- AlH$_3$Cl on Al-terminated NiAl(100): rev-vdW-DF2 shortest bond from adsorbate Al to surface Al 2.64 Å, shortest bond from adsorbate H to surface Al 1.67 Å, Al-Cl bond length within the adsorbate 2.12 Å, longest Al-H bond length within the adsorbate 1.88 Å